Calculated properties

According to transition-state theory on r2SCAN+rVV10, a Ta adatom on Cu(110) (remark: this method missed its lab check on barriers; the adatom is metastable, as it's lower once it enters or rearranges the surface; the prefactor is assumed, and may be tenfold off) has a site-to-site jump frequency per path along the easiest direction at 25 °C of 2.9e+10 s⁻¹ and a site-to-site jump frequency per path along the easiest direction at 100 °C of 7.6e+10 s⁻¹.